First-principles data

Ir3Fe3Pt in Cmcm, No. 63 was studied in DFT (r2SCAN), where its D_calc equals 16.34 g/cc, its average nearest-neighbor distance equals 2.587 Å, its cell parameter a equals 3.853 Å, its length of lattice vector b equals 25.51 Å, its c equals 3.883 Å and its average distance from the Pt site to its 12 nearest neighbors equals 2.697 Å.
Within DFT-PBEsol, Co4Fe in R-3m, No. 166 is found to have a D_calc of 9.156 g/cc, an average nearest-neighbor distance of 2.444 Å, a cell parameter a of 2.462 Å, a c of 30.22 Å and an average distance from the Fe site to its 12 nearest neighbors of 2.478 Å.
Ti3Bi2Sb in Cmcm, No. 63 was studied in DFT (r2SCAN), where its D_calc equals 8.772 g/cc, its average nearest-neighbor distance equals 2.785 Å, its cell parameter a equals 3.668 Å, its length of lattice vector b equals 10.31 Å, its c equals 13.69 Å and its average distance from the Ti site to its 9 nearest neighbors equals 3.007 Å.
MgCo2O3 in C2/m, No. 12 was studied in DFT (r2SCAN), where its D_calc equals 5.653 g/cc, its average nearest-neighbor distance equals 2.069 Å, its cell parameter a equals 5.195 Å, its length of lattice vector b equals 8.814 Å, its c equals 5.159 Å and its cell angle beta (conventional cell) equals 108.9 degrees.
ordered Si0.5Sn0.5 in P6_3mc, No. 186 was studied in hybrid DFT (HSE06), where its D_calc equals 4.498 g/cc, its average nearest-neighbor distance equals 2.600 Å, its cell parameter a equals 4.244 Å, its c equals 20.85 Å and its average distance from the Sn site to its 4 nearest neighbors equals 2.601 Å.
Within DFT-PBEsol, MgAg2SiTe3S in P1, No. 1 is found to have a D_calc of 5.127 g/cc, an average nearest-neighbor distance of 2.433 Å, a cell parameter a of 6.109 Å, a length of lattice vector b of 6.116 Å, a c of 7.241 Å and a d_avg (Mg site to first-shell neighbours) of 2.452 Å.
Within DFT (r2SCAN), CsRb3P2Br10 in Pmm2 is found to have a D_calc of 3.532 g/cc, an average nearest-neighbor distance of 2.777 Å, a cell parameter a of 7.857 Å, a length of lattice vector b of 7.889 Å, a c of 9.483 Å and a d_avg (Br site to first-shell neighbours) of 2.529 Å.
Within hybrid DFT (HSE06), ZnIn2S2TeSe in P1, No. 1 is found to have a D_calc of 4.842 g/cc, an average nearest-neighbor distance of 2.462 Å, a cell parameter a of 5.705 Å, a length of lattice vector b of 5.816 Å, a c of 6.971 Å and an average distance from the In site to its 4 nearest neighbors of 2.590 Å.
As measured, Xe (Fm-3m) has a = 6.35 Å (fcc, below -111.76 C). As measured, Xe (solid, Fm-3m) has a density of 3.77 g/cm³ (solidified gas). Xe in Fm-3m, No. 225 was studied in HSE06+D3, where its D_calc equals 3.012 g/cc, its average nearest-neighbor distance equals 4.678 Å, its cell parameter a equals 6.615 Å and its d_min(Xe–any atom) equals 4.678 Å.
Within DFT (r2SCAN), BaLa2FeS5 in I4/mcm, No. 140 (collinear AFM, moments changing sign from one (101) plane to the next) is found to have a D_calc of 4.813 g/cc and an average nearest-neighbor distance of 2.607 Å.
Within DFT (r2SCAN), SrCa3Pt2Pd in R-3m (R-3m order with 50% unlike pairs) is found to have a D_calc of 6.688 g/cc, an average nearest-neighbor distance of 3.000 Å, a cell parameter a of 4.953 Å and a c of 49.39 Å.
Fe4PdMn4 in I4/mmm was studied in DFT (r2SCAN), where its D_calc equals 7.322 g/cc, its average nearest-neighbor distance equals 2.603 Å, its cell parameter a equals 8.234 Å, its c equals 3.676 Å and its average distance from the Pd site to its 12 nearest neighbors equals 2.716 Å.
Li2HgSiSSe3 in P1 (P1 order with 50% unlike pairs) was studied in hybrid DFT (HSE06), where its D_calc equals 4.569 g/cc, its average nearest-neighbor distance equals 2.321 Å, its cell parameter a equals 6.931 Å, its length of lattice vector b equals 6.951 Å and its c equals 8.114 Å.
Within DFT (r2SCAN), Lu2ZrTaN4 in P2/m, No. 10 is found to have a D_calc of 11.61 g/cc, an average nearest-neighbor distance of 2.266 Å, a cell parameter a of 5.608 Å, a length of lattice vector b of 3.237 Å, a c of 5.662 Å and a cell angle beta (conventional cell) of 109.3 degrees.
Within r2SCAN+rVV10, CoTeCl in C2/m, No. 12 is found to have a D_calc of 5.737 g/cc, an average nearest-neighbor distance of 2.399 Å, a cell parameter a of 13.07 Å, a length of lattice vector b of 3.503 Å, a c of 6.283 Å and a cell angle beta (conventional cell) of 116.7 degrees.
Within DFT (r2SCAN), Mn4NiC2As in P-6m2, No. 187 is found to have a D_calc of 7.076 g/cc, an average nearest-neighbor distance of 2.141 Å, a cell parameter a of 2.924 Å, a c of 11.96 Å and an average distance from the Ni site to its 12 nearest neighbors of 2.736 Å.
Within DFT (r2SCAN), Mo12IrPt3 in Fm-3 is found to have a D_calc of 12.92 g/cc, an average nearest-neighbor distance of 2.562 Å, a cell parameter a of 9.972 Å and an average distance from the Pt site to its 12 nearest neighbors of 2.789 Å.
Within DFT (r2SCAN), ordered Ba3Hf0.5Ti1.5O7 in Amm2, No. 38 is found to have a D_calc of 6.477 g/cc, an average nearest-neighbor distance of 2.184 Å, a cell parameter a of 5.721 Å, a length of lattice vector b of 5.721 Å, a c of 21.46 Å and an average distance from the Ti site to its 6 nearest neighbors of 2.001 Å.
Mn5Pt in C2/m, No. 12 was studied in DFT-PBEsol (remark: doubtful), where its D_calc equals 11.07 g/cc, its average nearest-neighbor distance equals 2.465 Å, its cell parameter a equals 7.997 Å, its length of lattice vector b equals 3.603 Å, its c equals 5.114 Å and its cell angle beta (conventional cell) equals 107.0 degrees.
Within DFT (r2SCAN), Ba2Mn3O5 in Immm, No. 71 is found to have a D_calc of 5.864 g/cc, an average nearest-neighbor distance of 2.175 Å, a cell parameter a of 3.760 Å, a length of lattice vector b of 4.144 Å, a c of 18.88 Å and a d_avg (Mn site to first-shell neighbours) of 2.089 Å.
Sn4GePb3 in P3m1 was studied in DFT (r2SCAN), where its D_calc equals 6.735 g/cc, its average nearest-neighbor distance equals 2.820 Å, its cell parameter a equals 4.655 Å, its c equals 15.36 Å and its average distance from the Pb site to its 4 nearest neighbors equals 2.903 Å.
Within r2SCAN+D3(BJ), GeTeS4 in P2/m, No. 10 is found to have a D_calc of 4.105 g/cc, an average nearest-neighbor distance of 2.471 Å, a cell parameter a of 5.898 Å, a length of lattice vector b of 3.576 Å, a c of 6.299 Å and a cell angle beta (conventional cell) of 90.07 degrees.
Within DFT (r2SCAN), ScBi2Sb in Cmc2_1, No. 36 is found to have a D_calc of 8.754 g/cc, an average nearest-neighbor distance of 3.052 Å, a cell parameter a of 4.130 Å, a length of lattice vector b of 10.59 Å, a c of 10.14 Å and an average distance from the Sc site to its 9 nearest neighbors of 3.131 Å.
Within DFT-PBEsol, Tl2PdO2 in Immm is found to have a D_calc of 10.88 g/cc, an average nearest-neighbor distance of 2.332 Å, a cell parameter a of 3.109 Å, a length of lattice vector b of 5.815 Å, a c of 9.237 Å and an average distance from the Tl site to its 17 nearest neighbors of 3.216 Å.
In4BSb2As3 in R3m, No. 160 was studied in DFT (r2SCAN), where its D_calc equals 5.512 g/cc, its average nearest-neighbor distance equals 2.557 Å, its cell parameter a equals 4.296 Å, its c equals 53.07 Å and its d_avg (Sb site to first-shell neighbours) equals 2.667 Å.
Ir2Rh4Al3Sn3 in Pmmm was studied in DFT (r2SCAN), where its D_calc equals 11.25 g/cc, its average nearest-neighbor distance equals 2.658 Å, its cell parameter a equals 2.986 Å, its length of lattice vector b equals 6.802 Å, its c equals 8.957 Å and its average distance from the Sn site to its 8 nearest neighbors equals 2.825 Å.
Fe2AlGe in Fmm2, No. 42 (collinear AFM, moments changing sign from one (001) plane to the next) was studied in DFT-PBEsol, where its D_calc equals 7.701 g/cc and its average nearest-neighbor distance equals 2.426 Å.
Within hybrid DFT (HSE06), MgPdO3 in P6_3/mmc, No. 194 is found to have a D_calc of 3.823 g/cc, an average nearest-neighbor distance of 1.903 Å, a cell parameter a of 5.772 Å, a c of 5.381 Å and an average distance from the Mg site to its 3 nearest neighbors of 1.885 Å.
Within DFT (r2SCAN), HfNb2In in P4/mmm is found to have a D_calc of 10.18 g/cc, an average nearest-neighbor distance of 2.902 Å, a cell parameter a of 4.105 Å, a c of 4.637 Å and an average distance from the Nb site to its 12 nearest neighbors of 3.032 Å.
Within rVV10, ordered VPtSe2.5Te1.5 in P3m1, No. 156 is found to have a D_calc of 7.400 g/cc, an average nearest-neighbor distance of 2.631 Å, a cell parameter a of 3.793 Å, a c of 22.87 Å and an average distance from the V site to its 6 nearest neighbors of 2.672 Å.
La2Pd4In3Si in P-4m2 was studied in DFT (r2SCAN), where its D_calc equals 8.180 g/cc, its average nearest-neighbor distance equals 2.780 Å, its cell parameter a equals 4.605 Å, its c equals 10.30 Å and its d_avg (In site to first-shell neighbours) equals 2.636 Å.
GaBi3Se2Te4 in Imm2, No. 44 was studied in DFT (r2SCAN), where its D_calc equals 7.309 g/cc, its average nearest-neighbor distance equals 2.996 Å, its cell parameter a equals 4.296 Å, its length of lattice vector b equals 6.230 Å, its c equals 23.17 Å and its average distance from the Ga site to its 6 nearest neighbors equals 3.153 Å.